Q: What does PET-OMat-S (machine-learned potential) give for Y$_{2}$B in R$\bar{3}$m?
A: The lowest optical phonon at the zone centre (negative if imaginary) is 120.5 cm⁻¹.

Task: estimate the DFT-r2SCAN result for A15 V$_{3}$Ga (+3% biaxial strain in the (001) plane).
Answer: lowest optical phonon at the zone centre (negative if imaginary) 38.48 cm⁻¹